First-principles data

## Ge2AlSi13 (#1), far pair
MACE-MPA-0 (machine-learned potential) results
interaction energy of the pair (negative for attraction): -0.024 eV

## Sr2GaTaO6 (I4/m), (100) surface, 11.1 Å film
SCAN results
electron affinity: 2.42 eV

## Zn3BeO4 (#8), Cu atom occupying a Zn lattice site (site 2 of 3), 16.7% Cu
GGA-PBE results
lattice constant a: 11.68 Å
lattice constant b: 3.093 Å
lattice constant c: 5.430 Å
mean distance from the doped site to its 4 nearest neighbours: 1.987 Å
change in volume per atom: -0.813 %

## AlInN2 (#122), neutral In vacancy, 32-atom cell, from the pure elements
PBE+D3(BJ) results
remark: doubtful: it includes the strain energy of another functional's geometry
formation energy: 5.71 eV

## Pt3Au2Ag (Amm2)
PET-OMAD-S (machine-learned potential) results
lowest optical phonon at the zone centre (negative if imaginary): 47.04 cm⁻¹

## PdRuLa7Te2 (#8)
PET-MAD-S 1.6 (machine-learned potential) results
bulk modulus: 43 GPa

## gray antimony (Sb), (11-20) slab, 10.9 Å film
optB88-vdW results
density of states within about 0.2 eV of the Fermi level: 0.098 states/eV per atom

## NbMoS4 (#187), neutral Mo self-interstitial, 24-atom cell, from the pure elements
SevenNet-0 (machine-learned potential) results
remark: doubtful: it includes the strain energy of another functional's geometry
formation energy: -0.46 eV

## GaIn4As5 (#160), Se atom occupying an As lattice site (site 3 of 5), 1 in 20
PET-OMat-S (machine-learned potential) results
substitution energy: -0.39 eV

## TiCdCl6 (#5), two-dimensional crystal, 2 layers
PBE+D3(BJ) results
cleavage energy: 0.19 J/m2

## Sc2TiSiO7 (Cm), (010) surface, 8.7 Å film
GGA-PBE results
ionization energy: 6.35 eV

## NbTaLi2O6 (#146), Mo atom occupying a Ta lattice site, 1 in 4
GGA-PBEsol results
lattice constant a: 5.133 Å
lattice constant c: 13.76 Å
mean distance from the doped site to its 6 nearest neighbours: 1.947 Å
change in volume per atom: -0.394 %

## Co4NbTa (#216), Zn atom occupying a Co lattice site, 1 in 16
GGA-PBE results
density of states within about 0.4 eV of the Fermi level: 1.390 states/eV per atom

## vacancy-ordered double perovskite SnCs2Br6, Se atom occupying a Br lattice site, 16.7% Se
SCAN results
net spin moment of the cell: 1 μB
largest spin moment on one atom: 0.512 μB

## AsSbS3 (#12)
LDA results
volume: 21.3 Å³/atom

## ZnTe, slab model of the (10-10) surface, about 7 Å thick, with Se for the outermost Te
r²SCAN results
ionization energy: 5.93 eV

## HfTiN2 (P4/nmm), (100) surface, 4.7 Å film
GGA-PBEsol results
density of states within about 0.2 eV of the Fermi level: 0.505 states/eV per atom

## rock-salt LaAs, (110) slab, 11.0 Å film
GGA-PBE results
surface energy: 1.11 J/m2

## NiSi3P4 (I-42m)
PBE+U results
calculated widest gap near the Fermi level: 0.365 eV
calculated gap between filled and empty levels: 0.365 eV

## Ca2SbBr (#187), (11-20) slab, 10.6 Å film
GGA-PBEsol results
surface energy: 0.12 J/m2

## FeGe2 (#140), (101) slab, 7.5 Å film
GGA-PBE results
remark: not the ground state
net magnetic moment: 0.47 μB/atom

## AlAg (#187), (11-20) slab, 8.8 Å film
SevenNet-l3i5 (machine-learned potential) results
surface energy: 0.89 J/m2

## 1T'-TaTe2, two-dimensional crystal, 1 layer
PET-MAD-S 1.6 (machine-learned potential) results
remark: doubtful: it includes the strain energy of another functional's geometry
formation energy: -0.40 eV/atom

## perovskite TiCaO3 (#62), (001) slab, 8.0 Å film
HSE results
electron affinity: 3.29 eV